Calculated properties

Task: estimate the r2SCAN result for cesium sodium tin fluoride (CsNaSnF<sub>6</sub>) (#149).
Answer: number of electrons in occupied 5p states per Cs atom 6.0, barycentre of the filled part of the Cs 5p band referenced to the valence band edge E<sub>v</sub> -3.53 eV, number of electrons in occupied 5s states per Sn atom 0.5, barycentre of the filled part of the Sn 5s band referenced to the valence band edge E<sub>v</sub> -4.79 eV, number of electrons in occupied 5p states per Sn atom 0.7 and barycentre of the filled part of the Sn 5p band referenced to the valence band edge E<sub>v</sub> -2.36 eV

Task: estimate the r2SCAN result for scandium germanide (Sc<sub>3</sub>Ge<sub>2</sub>) (#127).
Answer: number of electrons in occupied 3d states per Sc atom 1.8, E<sub>F</sub>-referenced center of mass of the occupied Sc 3d partial DOS -1.55 eV, number of electrons in occupied 4s states per Ge atom 1.4, E<sub>F</sub>-referenced center of mass of the occupied Ge 4s partial DOS -8.75 eV, number of electrons in occupied 4p states per Ge atom 3.3 and E<sub>F</sub>-referenced center of mass of the occupied Ge 4p partial DOS -2.64 eV

Task: estimate the r2SCAN result for CaZn<sub>7</sub>Al<sub>5</sub> intermetallic (#44).
Answer: number of electrons in occupied 3d states per Zn atom 10, E<sub>F</sub>-referenced center of mass of the occupied Zn 3d partial DOS -7.97 eV, number of electrons in occupied 3p states per Al atom 3.0 and E<sub>F</sub>-referenced center of mass of the occupied Al 3p partial DOS -4.24 eV

Task: estimate the r2SCAN result for Sc<sub>4</sub>CoNi<sub>2</sub>Cu intermetallic (#166).
Answer: number of electrons in occupied 3d states per Cu atom 9.7 and E<sub>F</sub>-referenced center of mass of the occupied Cu 3d partial DOS -3.44 eV

Q: What does r2SCAN give for PdPt7Ge2Bi2 (I4/mmm)?
A: The number of electrons in occupied 4d states per Pd atom is 9.2, the E<sub>F</sub>-referenced center of mass of the occupied Pd 4d partial DOS is -2.81 eV, the number of electrons in occupied 5d states per Pt atom is 9.0, the E<sub>F</sub>-referenced center of mass of the occupied Pt 5d partial DOS is -3.28 eV, the number of electrons in occupied 4s states per Ge atom is 1.5 and the E<sub>F</sub>-referenced center of mass of the occupied Ge 4s partial DOS is -8.81 eV.

Q: What does r2SCAN+U give for 2H-AgNiO2 (P63/mmc)?
A: The number of electrons in occupied 4d states per Ag atom is 9.6, the E<sub>F</sub>-referenced center of mass of the occupied Ag 4d partial DOS is -3.98 eV, the number of electrons in occupied 3d states per Ni atom is 8.1, the E<sub>F</sub>-referenced center of mass of the occupied Ni 3d partial DOS is -3.51 eV, the number of electrons in occupied 2p states per O atom is 5.0 and the E<sub>F</sub>-referenced center of mass of the occupied O 2p partial DOS is -4.01 eV.

Q: What does r2SCAN give for YMg<sub>16</sub>Al<sub>12</sub> intermetallic (#160)?
A: The number of electrons in occupied 4d states per Y atom is 2.7, the E<sub>F</sub>-referenced center of mass of the occupied Y 4d partial DOS is -2.13 eV, the number of electrons in occupied 3p states per Al atom is 3.0 and the E<sub>F</sub>-referenced center of mass of the occupied Al 3p partial DOS is -3.22 eV.

Task: estimate the r2SCAN+U result for Rb2NaCu2F7 (I4/mmm).
Answer: number of electrons in occupied 4p states per Rb atom 6.0, barycentre of the filled part of the Rb 4p band referenced to the valence band edge E<sub>v</sub> -9.36 eV, number of electrons in occupied 3d states per Cu atom 9.1, barycentre of the filled part of the Cu 3d band referenced to the valence band edge E<sub>v</sub> -3.66 eV, number of electrons in occupied 2p states per F atom 5.8 and barycentre of the filled part of the F 2p band referenced to the valence band edge E<sub>v</sub> -3.46 eV

Q: What does r2SCAN give for silver aluminum fluoride (Ag<sub>3</sub>AlF<sub>6</sub>) (#14)?
A: The number of electrons in occupied 4d states per Ag atom is 10, the barycentre of the filled part of the Ag 4d band referenced to the valence band edge E<sub>v</sub> is -0.72 eV, the number of electrons in occupied 3p states per Al atom is 0.5, the barycentre of the filled part of the Al 3p band referenced to the valence band edge E<sub>v</sub> is -5.15 eV, the number of electrons in occupied 2p states per F atom is 5.7 and the barycentre of the filled part of the F 2p band referenced to the valence band edge E<sub>v</sub> is -4.02 eV.

Q: What does r2SCAN give for strontium gold zinc phosphide (Sr<sub>3</sub>Au<sub>2</sub>Zn<sub>2</sub>P<sub>4</sub>) (#164)?
A: The number of electrons in occupied 5d states per Au atom is 9.7, the E<sub>F</sub>-referenced center of mass of the occupied Au 5d partial DOS is -5.81 eV, the number of electrons in occupied 3d states per Zn atom is 10, the E<sub>F</sub>-referenced center of mass of the occupied Zn 3d partial DOS is -8.20 eV, the number of electrons in occupied 3p states per P atom is 4.6 and the E<sub>F</sub>-referenced center of mass of the occupied P 3p partial DOS is -3.64 eV.

Task: estimate the r2SCAN result for SrScGa intermetallic (#129).
Answer: number of electrons in occupied 3d states per Sc atom 1.7, barycentre of the filled part of the Sc 3d band referenced to the valence band edge E<sub>v</sub> -1.01 eV, number of electrons in occupied 4s states per Ga atom 1.4, barycentre of the filled part of the Ga 4s band referenced to the valence band edge E<sub>v</sub> -5.76 eV, number of electrons in occupied 4p states per Ga atom 3.4 and barycentre of the filled part of the Ga 4p band referenced to the valence band edge E<sub>v</sub> -1.02 eV

Task: estimate the r2SCAN result for lanthanum palladium silicide (LaPd<sub>2</sub>Si) (#63).
Answer: number of electrons in occupied 5d states per La atom 2.1, E<sub>F</sub>-referenced center of mass of the occupied La 5d partial DOS -2.37 eV, number of electrons in occupied 4f states per La atom 0.2, E<sub>F</sub>-referenced center of mass of the occupied La 4f partial DOS -2.07 eV, number of electrons in occupied 4d states per Pd atom 9.2 and E<sub>F</sub>-referenced center of mass of the occupied Pd 4d partial DOS -3.46 eV

Q: What does r2SCAN+rVV10 give for Ba<sub>3</sub>ZnIn intermetallic (#63)?
A: The number of electrons in occupied 5p states per In atom is 3.3 and the E<sub>F</sub>-referenced center of mass of the occupied In 5p partial DOS is -0.86 eV.

Q: What does r2SCAN give for SrCdF4 (I41/a)?
A: The number of electrons in occupied 4d states per Cd atom is 10, the barycentre of the filled part of the Cd 4d band referenced to the valence band edge E<sub>v</sub> is -4.60 eV, the number of electrons in occupied 2p states per F atom is 5.8 and the barycentre of the filled part of the F 2p band referenced to the valence band edge E<sub>v</sub> is -1.22 eV.

Q: What does r2SCAN+rVV10 give for Ba8SbP3I4 (R-3m)?
A: The number of electrons in occupied 3p states per P atom is 5.0, the barycentre of the filled part of the P 3p band referenced to the valence band edge E<sub>v</sub> is -0.45 eV, the number of electrons in occupied 5p states per I atom is 5.7 and the barycentre of the filled part of the I 5p band referenced to the valence band edge E<sub>v</sub> is -3.59 eV.

Task: estimate the r2SCAN+rVV10 result for Hg3Cd3Sb2Br6 (P-3m1).
Answer: number of electrons in occupied 5d states per Hg atom 9.9, barycentre of the filled part of the Hg 5d band referenced to the valence band edge E<sub>v</sub> -5.88 eV, number of electrons in occupied 4d states per Cd atom 10, barycentre of the filled part of the Cd 4d band referenced to the valence band edge E<sub>v</sub> -7.97 eV, number of electrons in occupied 5s states per Sb atom 1.8 and barycentre of the filled part of the Sb 5s band referenced to the valence band edge E<sub>v</sub> -8.46 eV

Q: What does r2SCAN give for LaMgPd<sub>2</sub>In<sub>4</sub> intermetallic (#38)?
A: The number of electrons in occupied 5s states per In atom is 1.1, the E<sub>F</sub>-referenced center of mass of the occupied In 5s partial DOS is -5.93 eV, the number of electrons in occupied 5p states per In atom is 2.2 and the E<sub>F</sub>-referenced center of mass of the occupied In 5p partial DOS is -2.97 eV.

Q: What does r2SCAN give for scandium nickel iridium silicide (Sc<sub>2</sub>NiIr<sub>3</sub>Si<sub>4</sub>) (#115)?
A: The number of electrons in occupied 3d states per Sc atom is 1.8, the E<sub>F</sub>-referenced center of mass of the occupied Sc 3d partial DOS is -2.31 eV, the number of electrons in occupied 3d states per Ni atom is 8.9, the E<sub>F</sub>-referenced center of mass of the occupied Ni 3d partial DOS is -2.49 eV, the number of electrons in occupied 5d states per Ir atom is 8.2 and the E<sub>F</sub>-referenced center of mass of the occupied Ir 5d partial DOS is -3.73 eV.

Q: What does r2SCAN give for Sr2MgAl3 (R-3m)?
A: The number of electrons in occupied 3p states per Al atom is 2.8 and the E<sub>F</sub>-referenced center of mass of the occupied Al 3p partial DOS is -2.09 eV.

Task: estimate the r2SCAN result for TiCr3Al2C2 (P3m1).
Answer: number of electrons in occupied 2p states per C atom 3.2 and E<sub>F</sub>-referenced center of mass of the occupied C 2p partial DOS -4.64 eV

Task: estimate the r2SCAN result for BaZn<sub>2</sub>(AsO<sub>4</sub>)<sub>2</sub> (#148).
Answer: number of electrons in occupied 4p states per As atom 1.2, barycentre of the filled part of the As 4p band referenced to the valence band edge E<sub>v</sub> -4.62 eV, number of electrons in occupied 2p states per O atom 5.1 and barycentre of the filled part of the O 2p band referenced to the valence band edge E<sub>v</sub> -2.45 eV

Q: What does r2SCAN give for Zr<sub>3</sub>SnO<sub>4</sub>F<sub>6</sub> (#225)?
A: The number of electrons in occupied 2p states per O atom is 4.9, the barycentre of the filled part of the O 2p band referenced to the valence band edge E<sub>v</sub> is -3.62 eV, the number of electrons in occupied 2p states per F atom is 5.6 and the barycentre of the filled part of the F 2p band referenced to the valence band edge E<sub>v</sub> is -5.12 eV.

Q: What does r2SCAN give for Sc2GaAl2 (Amm2)?
A: The number of electrons in occupied 3p states per Al atom is 2.3 and the E<sub>F</sub>-referenced center of mass of the occupied Al 3p partial DOS is -2.83 eV.

Task: estimate the r2SCAN+rVV10 result for AsO<sub>2</sub> (#62).
Answer: number of electrons in occupied 4s states per As atom 1.0, barycentre of the filled part of the As 4s band referenced to the valence band edge E<sub>v</sub> -7.15 eV, number of electrons in occupied 4p states per As atom 1.4, barycentre of the filled part of the As 4p band referenced to the valence band edge E<sub>v</sub> -4.24 eV, number of electrons in occupied 2p states per O atom 4.9 and barycentre of the filled part of the O 2p band referenced to the valence band edge E<sub>v</sub> -2.66 eV

Q: What does r2SCAN give for CaScCu2 (P4/mmm)?
A: The number of electrons in occupied 3d states per Sc atom is 2.1, the E<sub>F</sub>-referenced center of mass of the occupied Sc 3d partial DOS is -1.84 eV, the number of electrons in occupied 3d states per Cu atom is 9.7 and the E<sub>F</sub>-referenced center of mass of the occupied Cu 3d partial DOS is -3.17 eV.

Q: What does r2SCAN+rVV10 give for K3Fe2Se4 (Pnma)?
A: The number of electrons in occupied 3p states per K atom is 6.0, the barycentre of the filled part of the K 3p band referenced to the valence band edge E<sub>v</sub> is -13.74 eV, the number of electrons in occupied 3d states per Fe atom is 6.3, the barycentre of the filled part of the Fe 3d band referenced to the valence band edge E<sub>v</sub> is -3.33 eV, the number of electrons in occupied 4p states per Se atom is 5.1 and the barycentre of the filled part of the Se 4p band referenced to the valence band edge E<sub>v</sub> is -2.11 eV.

Q: What does r2SCAN+rVV10 give for C<sub>16</sub>H<sub>13</sub>ClO<sub>2</sub> (#4)?
A: The number of electrons in occupied 2p states per C atom is 2.8, the barycentre of the filled part of the C 2p band referenced to the valence band edge E<sub>v</sub> is -5.07 eV, the number of electrons in occupied 1s states per H atom is 0.7, the barycentre of the filled part of the H 1s band referenced to the valence band edge E<sub>v</sub> is -5.91 eV, the number of electrons in occupied 2p states per O atom is 4.4 and the barycentre of the filled part of the O 2p band referenced to the valence band edge E<sub>v</sub> is -3.83 eV.

Task: estimate the r2SCAN result for W6Co6C (Fd-3m).
Answer: number of electrons in occupied 5d states per W atom 5.0, E<sub>F</sub>-referenced center of mass of the occupied W 5d partial DOS -3.15 eV, number of electrons in occupied 3d states per Co atom 7.7, E<sub>F</sub>-referenced center of mass of the occupied Co 3d partial DOS -2.85 eV, number of electrons in occupied 2p states per C atom 3.3 and E<sub>F</sub>-referenced center of mass of the occupied C 2p partial DOS -5.54 eV

Task: estimate the r2SCAN result for lanthanum yttrium copper silicide (LaYCuSi<sub>3</sub>) (#69).
Answer: number of electrons in occupied 5d states per La atom 2.4, E<sub>F</sub>-referenced center of mass of the occupied La 5d partial DOS -2.43 eV, number of electrons in occupied 4f states per La atom 0.1, E<sub>F</sub>-referenced center of mass of the occupied La 4f partial DOS -2.29 eV, number of electrons in occupied 4d states per Y atom 2.1 and E<sub>F</sub>-referenced center of mass of the occupied Y 4d partial DOS -2.39 eV

Q: What does r2SCAN+rVV10 give for C<sub>14</sub>H<sub>10</sub>FN<sub>3</sub>O (#2)?
A: The number of electrons in occupied 2p states per C atom is 2.7, the barycentre of the filled part of the C 2p band referenced to the valence band edge E<sub>v</sub> is -5.31 eV, the number of electrons in occupied 1s states per H atom is 0.6, the barycentre of the filled part of the H 1s band referenced to the valence band edge E<sub>v</sub> is -6.58 eV, the number of electrons in occupied 2p states per O atom is 4.7 and the barycentre of the filled part of the O 2p band referenced to the valence band edge E<sub>v</sub> is -4.07 eV.

Q: What does r2SCAN give for Ba<sub>2</sub>Pd<sub>4</sub>AgGa<sub>3</sub> intermetallic (#115)?
A: The number of electrons in occupied 5p states per Ba atom is 5.9, the E<sub>F</sub>-referenced center of mass of the occupied Ba 5p partial DOS is -13.45 eV, the number of electrons in occupied 4d states per Pd atom is 9.4, the E<sub>F</sub>-referenced center of mass of the occupied Pd 4d partial DOS is -3.03 eV, the number of electrons in occupied 4d states per Ag atom is 9.8 and the E<sub>F</sub>-referenced center of mass of the occupied Ag 4d partial DOS is -4.81 eV.

Q: What does r2SCAN give for zirconium copper germanide (ZrCuGe<sub>2</sub>) (#129)?
A: The number of electrons in occupied 4p states per Ge atom is 2.9 and the E<sub>F</sub>-referenced center of mass of the occupied Ge 4p partial DOS is -3.08 eV.